First-principles data

monoclinic W3VO8 (C2/m, no. 12), same cell size and shape as Ti3VO8
functional: DFT (PBEsol)
⟨d_NN⟩: 1.901 angstrom
average distance from the W site to its 6 nearest neighbors: 1.963 angstrom

orthorhombic ZnSnO2 (Imma, no. 74), same cell size and shape as CdSnO2
functional: PBE+D3(BJ)
⟨d_NN⟩: 2.105 angstrom
average distance from the Zn site to its 4 nearest neighbors: 2.052 angstrom

monoclinic PtAgCu4 (Pm, no. 6), under biaxial strain of +1% in the (001) plane, other dimensions fixed
functional: DFT (PBEsol)
⟨d_NN⟩: 2.559 angstrom
smallest first-neighbour distance of platinum: 2.604 angstrom
d_max from Pt to its first coordination shell: 2.856 angstrom

rhombohedral Co3InPbS2 (R-3m, no. 166), under biaxial strain of -4.5% in the (0001) plane, other dimensions fixed
functional: DFT (PBEsol)
⟨d_NN⟩: 2.259 angstrom
smallest first-neighbour distance of cobalt: 2.121 angstrom
d_max from Co to its first coordination shell: 2.121 angstrom

orthorhombic BAlAsSb (Pmm2, no. 25), same cell size and shape as BAlPSb
functional: DFT (PBE)
⟨d_NN⟩: 2.228 angstrom
average distance from the As site to its 2 nearest neighbors: 2.112 angstrom

hexagonal ordered W0.75Mo0.25S2 (P-6m2, no. 187), sheared by +3.6% between the [0001] and [11-20] axes
functional: rVV10
⟨d_NN⟩: 2.437 angstrom
smallest first-neighbour distance of molybdenum: 2.433 angstrom
d_max from Mo to its first coordination shell: 2.436 angstrom

TaSSe, sheet
functional: DFT (PBEsol)
⟨d_NN⟩: 2.500 angstrom
out-of-plane distance between the outermost atoms: 3.181 angstrom
a-axis length: 3.387 angstrom
average distance from the Ta site to its 6 nearest neighbors: 2.522 angstrom

monoclinic ordered Si1.5Ge1.5N4 (Cc, no. 9), sheared by +1.8% between the [001] and [010] axes
functional: DFT (PBEsol)
⟨d_NN⟩: 1.756 angstrom
smallest first-neighbour distance of silicon: 1.710 angstrom
d_max from Si to its first coordination shell: 1.770 angstrom